NbWTe₄ (space group P1̄, no. 2)
functional: r²SCAN
mass density: 8.04 g/cm³
cohesive energy E$_c$: 4.22 eV per atom
DOS at the Fermi level: 0.445 per eV per atom

HfSnGeO$_6$ (space group P321), NM calculation
functional: r²SCAN+U+rVV10
mass density: 7.76 g/cm³

CsSr$_4$YAs$_4$ (space group P2$_1$/c)
functional: r²SCAN+rVV10
mass density: 4.43 g/cm³
formation energy ΔE$_{cp}$ relative to the most competing phases: 112 meV per atom
cohesive energy E$_c$: 3.75 eV per atom

Mg$_2$Si$_2$Te$_3$ (space group R-3m)
functional: optB86b-vdW
mass density: 4.38 g/cm³
formation energy ΔE$_{cp}$ relative to the most competing phases: 85 meV per atom
DOS at the Fermi level: 0.05 per eV per atom

Li$_2$CoO$_2$ (space group Ibca)
functional: r²SCAN+U
mass density: 3.53 g/cm³
formation energy ΔE$_{cp}$ relative to the most competing phases: 7 meV per atom

BeB$_4$C$_2$N$_2$ (space group Pnma)
functional: r²SCAN
mass density: 2.38 g/cm³
formation energy ΔE$_{cp}$ relative to the most competing phases: 97 meV per atom
cohesive energy E$_c$: 6.53 eV per atom

RaRhCuH$_6$ (space group P2$_1$3)
functional: r²SCAN
mass density: 6.18 g/cm³
formation energy ΔE$_{cp}$ relative to the most competing phases: 35 meV per atom
cohesive energy E$_c$: 3.08 eV per atom

La$_3$Th$_3$PaO$_{13}$ (space group R3)
functional: r²SCAN
mass density: 8.25 g/cm³
formation energy ΔE$_{cp}$ relative to the most competing phases: 8 meV per atom
cohesive energy E$_c$: 7.64 eV per atom

W3In (space group Cmcm)
functional: r²SCAN
mass density: 14.92 g/cm³
formation energy ΔE$_{cp}$ relative to the most competing phases: 44 meV per atom
cohesive energy E$_c$: 6.53 eV per atom
DOS at the Fermi level: 0.42 per eV per atom

BaNi$_2$SiO$_6$ (space group P-6m2)
functional: r²SCAN+U
mass density: 4.98 g/cm³
formation energy ΔE$_{cp}$ relative to the most competing phases: 48 meV per atom
DOS at the Fermi level: 0.07 per eV per atom

InGe$_3$N$_3$ (space group P6$_3$mc)
functional: r²SCAN
mass density: 6.37 g/cm³
formation energy ΔE$_{cp}$ relative to the most competing phases: 181 meV per atom
cohesive energy E$_c$: 4.00 eV per atom
DOS at the Fermi level: 0.14 per eV per atom

CoZrRuO$_6$ (space group P312)
functional: r²SCAN+U
mass density: 5.97 g/cm³
formation energy ΔE$_{cp}$ relative to the most competing phases: 57 meV per atom